B3LYP predicts that green phase CuHo2BaO5 has a heat of formation of -2.99 eV/atom.
Measurements on MoMgO4 (C2/m) find a formation enthalpy of -329.9 kcal/mol (298 K). revTPSS gives β-MoMgO4 a heat of formation of -2.25 eV/atom.
When PbBr2 (Pnma) is measured, the formation enthalpy is -278.9 kJ/mol (298 K). PBE predicts that cotunnite-type PbBr2 in Pnma has a heat of formation of -0.94 eV/atom.
MACE-MPA-0 (a learned potential that was trained on PBE), at its own relaxed structure and not DFT's gives B20 RuGe a heat of formation of -0.29 eV/atom.
In the lab, As2Te3 (C2/m) shows a formation enthalpy of -37.7 kJ/mol, or -0.0781 eV/atom (monoclinic, 298.15 K). vdW-DF2 gives alpha-As2Te3 a heat of formation of 0.02 eV/atom.
optB88-vdW predicts that Ti3SiC2 in P63/mmc has a heat of formation of -0.89 eV/atom.
vdW-DF-cx gives Rb4GeP4Se12 in Pca21 a heat of formation of -0.54 eV/atom.
Experiment gives SnAu (P63/mmc) a formation enthalpy of -30.45 kJ/mol (Δ, 273 K). AM05 predicts that delta-SnAu has a heat of formation of -0.20 eV/atom.
r²SCAN+rVV10 gives NbSbO4 in Pna21 a heat of formation of -2.35 eV/atom.
PBE0 gives pyrite-type RhSe2 a heat of formation of -0.52 eV/atom.
LAK gives OsCa3LiO6 in R-3c a heat of formation of -2.57 eV/atom.
revPBE predicts that olivine NiLiPO4 has a heat of formation of -1.72 eV/atom.